With RPBE on r2SCAN geometries, we obtain for Li impurity in cubic RuTi (Pm-3m) (rich limits set by the pure elements or spontaneous vacancies, ignoring other compounds) (remark: the same calculation in r2SCAN missed its lab check; may not be converged with the cell's size; this route is in doubt) an activation energy for Ti-vacancy-mediated diffusion at equilibrium under Ru-rich conditions, referenced to the most stable site of 4.77 eV and a Ti-rich equilibrium activation enthalpy of diffusion via V_Ti, with its most stable site as the zero of energy of 7.37 eV.
Calculations on dissolved Mg in TiB2 (P6/mmm) (rich limits set by the pure elements or spontaneous vacancies, ignoring other compounds) with RPBE on r2SCAN geometries (remark: the same calculation in r2SCAN missed its lab check; may not be converged with the cell's size; this route is in doubt) yield a Ti-rich equilibrium activation enthalpy of diffusion via V_Ti, with its most stable site as the zero of energy of 10.52 eV and an activation energy for Ti-vacancy-mediated diffusion at equilibrium under B-rich conditions, referenced to the most stable site of 7.42 eV.